formula & space group & method & result \\
\hline
HfCrC & No. 156 & HSE06 & elastic modulus C$_{44}$ -5.68 GPa; maximum site-projected spin moment 2.466 μ_B \\
V$_2$MoSi$_2$ & No. 127 & PBEsol & elastic modulus C$_{44}$ 137.5 GPa; Poisson's ratio (Hill) 0.266; polycrystalline P-wave velocity 7.633 km/s; v$_t$ (polycrystal) 4.307 km/s; elastic-constant Debye temperature T$_D$ 603.1 K \\
CaRhAl$_4$Si$_2$ & No. 123 & PET-OMAD-S (machine-learned potential) & elastic modulus C$_{44}$ 52.21 GPa; Poisson's ratio (Hill) 0.272; polycrystalline P-wave velocity 6.436 km/s; v$_t$ (polycrystal) 3.601 km/s; elastic-constant Debye temperature T$_D$ 458.5 K \\
Pt$_8$Cu & No. 139 & PET-OMat-S (machine-learned potential) & elastic modulus C$_{44}$ 78.93 GPa; Poisson's ratio (Hill) 0.385; polycrystalline P-wave velocity 3.934 km/s; v$_t$ (polycrystal) 1.702 km/s; elastic-constant Debye temperature T$_D$ 230.9 K \\
InGa$_5$AlSb$_7$ & No. 160 & PBEsol & elastic modulus C$_{44}$ 25.05 GPa; Poisson's ratio (Hill) 0.266; theoretical Vickers hardness (H$_v$, empirical model) 4.166 GPa; polycrystalline P-wave velocity 4.003 km/s; v$_t$ (polycrystal) 2.260 km/s; elastic-constant Debye temperature T$_D$ 242.3 K \\
Al4P3N & R3m & PET-MAD-S 1.6 (machine-learned potential) & elastic modulus C$_{44}$ 50.06 GPa; Poisson's ratio (Hill) 0.275; theoretical Vickers hardness (H$_v$, empirical model) 7.690 GPa; polycrystalline P-wave velocity 8.106 km/s; v$_t$ (polycrystal) 4.513 km/s; elastic-constant Debye temperature T$_D$ 572.6 K \\
TiV$_2$C$_2$ & No. 166 & PET-OMAD-S (machine-learned potential) & elastic modulus C$_{44}$ 91.68 GPa; Poisson's ratio (Hill) 0.277; polycrystalline P-wave velocity 8.161 km/s; v$_t$ (polycrystal) 4.531 km/s; elastic-constant Debye temperature T$_D$ 690.0 K \\
Cd$_7$S$_5$Te$_2$ & No. 160 & Stillinger-Weber (force field) & elastic modulus C$_{44}$ 30.07 GPa; Poisson's ratio (Hill) 0.258; polycrystalline P-wave velocity 4.304 km/s; v$_t$ (polycrystal) 2.458 km/s; elastic-constant Debye temperature T$_D$ 270.5 K \\
Ga2Al3P3As2 & R3m & MACE-MPA-0 (machine-learned potential) & elastic modulus C$_{44}$ 35.35 GPa; Poisson's ratio (Hill) 0.294; theoretical Vickers hardness (H$_v$, empirical model) 6.092 GPa; polycrystalline P-wave velocity 6.270 km/s; v$_t$ (polycrystal) 3.385 km/s; elastic-constant Debye temperature T$_D$ 402.4 K \\
Mo2Ti3Mn & R-3m & HSEsol & elastic modulus C$_{44}$ 84.83 GPa; Poisson's ratio (Hill) 0.298; polycrystalline P-wave velocity 6.471 km/s; v$_t$ (polycrystal) 3.473 km/s; elastic-constant Debye temperature T$_D$ 471.1 K \\
keutschite (AgCu$_2$AsS$_4$) & - & MACE-MPA-0 (machine-learned potential) & elastic modulus C$_{44}$ 21.68 GPa; Poisson's ratio (Hill) 0.354; polycrystalline P-wave velocity 4.179 km/s; v$_t$ (polycrystal) 1.987 km/s; elastic-constant Debye temperature T$_D$ 245.5 K \\
MgCaTe$_2$ & No. 123 & PET-OMAD-S (machine-learned potential) & elastic modulus C$_{44}$ 21.57 GPa; Poisson's ratio (Hill) 0.248; polycrystalline P-wave velocity 4.283 km/s; v$_t$ (polycrystal) 2.479 km/s; elastic-constant Debye temperature T$_D$ 267.9 K \\